Computed values

Within DFT-r2SCAN, Sn7GeO16 in Immm is found to have a V/N of 11.7 Å^3/atom. InFe2O4 in No. 13 was studied in DFT-r2SCAN, where its V/N equals 11.8 Å^3/atom. Within DFT-r2SCAN, a random substitutional alloy of Zn0.125Mg0.875GeP2 in No. 122 is found to have a V/N of 21.8 Å^3/atom. Within DFT-r2SCAN, a random alloy of Zn0.75Mn0.25S in F-43m is found to have a V/N of 20.1 Å^3/atom. ScPSe3S in No. 2 was studied in r2SCAN+rVV10, where its V/N equals 24.1 Å^3/atom. A random alloy of ZnSn0.125Si0.875As2 in I-42d was studied in r2SCAN+rVV10, where its V/N equals 21.7 Å^3/atom. Within DFT-r2SCAN, a random alloy of Ti2.5Mn2.5Ge3 in P63/mcm is found to have a V/N of 15.4 Å^3/atom. A random substitutional alloy of Ti1.167Nb3.833Te4 in No. 87 was studied in DFT-r2SCAN, where its V/N equals 22.8 Å^3/atom. PtSr6N in No. 12 was studied in r2SCAN+rVV10, where its V/N equals 37.9 Å^3/atom. SnGeO4 in Cmmm was studied in DFT-r2SCAN, where its V/N equals 10.7 Å^3/atom. Within DFT-r2SCAN, a random substitutional alloy of Pt0.733Ag0.267S in No. 131 is found to have a V/N of 19.7 Å^3/atom. Within DFT-r2SCAN, magnesium peroxide in No. 205 is found to have a V/N of 9.4 Å^3/atom. Within r2SCAN+rVV10, InHgAsSe in No. 160 is found to have a V/N of 28.5 Å^3/atom. A random substitutional alloy of Sn0.619Cr0.381Se2 in No. 164 was studied in r2SCAN+rVV10, where its V/N equals 23.6 Å^3/atom. W2MnCl10 in No. 15 was studied in r2SCAN+U+rVV10, where its V/N equals 24.8 Å^3/atom. UTl2O2F4 in No. 12 was studied in r2SCAN+rVV10, where its V/N equals 17.3 Å^3/atom.